DFT results

WC predicts that PbSnSTe (space group R3m) has a formation energy per atom of -0.5 eV/atom.